| compound | symmetry | system | functional | d_max from Ga to its first coordination shell [Å] | mean strain normal to the load axis [%] |
|---|---|---|---|---|---|
| Ga₄AlInN₆ | Cmmm | uniaxial [001] strain of -1.6% | HSE06 hybrid DFT | 2.173 | 0.539 |